B2 AgMg (#221), (001) plane strained biaxially by +4.5% / DFT (LDA) (remark: doubtful: the k-mesh, or the interpolation on it, may be too coarse) / half-trace of the in-plane stress tensor (compression negative) 4.290 GPa